First-principles data

crystal  case  method  remark  result
crystalline MoWN2 deposited on a-Al2O3, with 4.5 O/nm² at the interface  -  r2SCAN meta-GGA  a learned potential made the glass; this method failed its lab check  effective workfunction Φ_eff 5.058 eV
titanium disilicide (001) (Cmcm) on IGZO (11-20)  -  r2SCAN+rVV10 with HSE06 band edges  this method failed a lab check: a barrier's change between two metals on one substrate  Φ_Bn -0.12 eV; Φ_Bp 3.10 eV
largely disordered Al3Lu on amorphous HfO2 with 4.5 O/nm² between them  -  r2SCAN with HSE06 band edges  a learned potential made the glass; doubtful  Φ_Bp 4.543 eV
BaNbO3 (110) on MgTe2O5 (110)  -  r2SCAN+rVV10 with HSE06 band edges  this method failed a lab check: a barrier's change between two metals on one substrate  Φ_Bn 0.89 eV; Φ_Bp 2.39 eV
VIr3 on top of zinc oxide (10-10)  -  r2SCAN with HSE06 band edges  this method failed its lab check  Φ_Bn -0.09 eV; Φ_Bp 2.59 eV
substitutional Te on the Si site at the TiSi(010)/Si(110) interface  1.59 × 10¹⁴ atoms per square centimeter  r2SCAN meta-GGA  an idealized interface; this method failed its lab check  n-type Schottky barrier height 0.17 eV; Schottky barrier height for holes 0.61 eV
yttrium dicarbide on top of silicon (100)  -  r2SCAN with HSE06 band edges  this method failed its lab check  Φ_Bn 0.14 eV; Φ_Bp 0.98 eV
crystalline MoVN2 deposited on a-Al2O3, with 7 O/nm² at the interface  -  r2SCAN meta-GGA  a learned potential made the glass; this method failed its lab check  effective workfunction Φ_eff 6.075 eV
amorphous Al2Ti2O7 on SiGe3  -  dielectric-dependent PBE0  a learned potential made the glass; this method failed its lab check  calculated insulator bandgap E_g 5.571 eV
hafnium silicate (101) grown on molybdenum (110)  -  r2SCAN+rVV10  an idealized interface; this method failed its lab check  inverse interfacial capacitance density including ionic relaxation -0.2 m²/F; extra SiO₂-equivalent thickness with electronic and lattice screening -0.1 Å
MgAu (110) grown on SRO (100)  -  r2SCAN+rVV10  -  W_sep 2.10 J m⁻²; shortest nearest-neighbor distance across the interface 1.89 Å; interfacial contact potential -0.78 eV
tungsten monoboride (001) grown on Cu3AsS4 (110)  -  r2SCAN+rVV10  this method failed a lab check: work of separation  W_sep 1.61 J m⁻²
Ir on CdTe(110)  -  r2SCAN with HSE06 band edges  this method failed a lab check: a barrier's change between two contacts on one III–V crystal; this method failed a lab check: a barrier's change between two nitrides or other such compounds on Si or Ge  Φ_Bn 0.02 eV; Φ_Bp 1.23 eV
orthorhombic strontium zirconate (010) grown on SRO (010)  -  r2SCAN+rVV10  it rests on a soft mode; this method missed its lab check  film's out-of-plane static permittivity 34.4
nickel monosilicide on top of silicon (111), with Er segregated at the interface  -  r2SCAN with HSE06 band edges  this method failed its lab check; 4f levels left out  Φ_Bn 0.29 eV; Φ_Bp 0.83 eV
SRO (101) grown on lanthanum stannate (100)  -  r2SCAN+rVV10  -  shortest nearest-neighbor distance across the interface 1.95 Å; interface dipole -1.37 eV
TiCu2Al on GaP(001)  -  r2SCAN with HSE06 band edges  this method failed its lab check  Φ_Bn 0.92 eV; Φ_Bp 1.32 eV
platinum disulfide/W0.25Mo0.75S2 van der Waals heterostructure  -  r2SCAN+rVV10 with HSE06 band edges  -  conduction band step from the bottom layer to the top layer -0.186 eV
Ti2GaN (0001) grown on cuprous oxide (111)  -  r2SCAN+rVV10  this method failed a lab check: work of separation  W_sep 5.43 J m⁻²
Pa-3 ZnSe2(100) on P42/mnm FeF2(001)  -  r2SCAN+rVV10  -  W_sep 0.71 J m⁻²; shortest nearest-neighbor distance across the interface 2.41 Å; interface dipole 0.89 eV
rhombohedral gallium oxide (01-12) grown on lanthanum chromite (110)  -  r2SCAN+rVV10  -  W_sep 2.08 J m⁻²; shortest nearest-neighbor distance across the interface 1.87 Å; interface dipole 1.05 eV
HfSSe/tungsten diselenide van der Waals heterostructure  -  r2SCAN+rVV10  -  interfacial binding energy (E_b) 15.65 meV/Å^2; d_int 3.499 Å; interface dipole 0.069 eV
palladium (001)/lanthanum gallate (100) (orthorhombic perovskite type) stack  -  r2SCAN+rVV10  this method failed a lab check: a work of adhesion's change between two substrates  W_sep 1.51 J m⁻²; metal–substrate work of adhesion W_a (not exceeding 2σ_metal) 1.51 J m⁻²; contact angle 106 degrees
P63/mmc Ti3Al(0001) on I41/amd BaCu2O2(100)  -  r2SCAN+rVV10 with HSE06 band edges  this method failed a lab check: a barrier's change between two metals on one substrate  Φ_Bn 0.30 eV; Φ_Bp 2.28 eV